* KAuSe2 (#127): HISS frequency of the lowest Γ-point optical mode (negative values denote imaginary frequencies) 15.54 1/cm
* Ba2Ca2SiGeO8 (Pm): evGW0@r2SCAN theoretical lowest direct band-gap energy E_dir 6.591 eV
* CaMgC3 (#31): DFT-r2SCAN unit-cell edge length a 3.942 angstrom, b 5.733 angstrom, cell length c 6.453 angstrom, ρ_calc 2.286 g/cc, mean nearest-neighbour distance 1.708 angstrom
* HfTiS4 (Pmn21): HSE12 theoretical bandgap energy 1.39 eV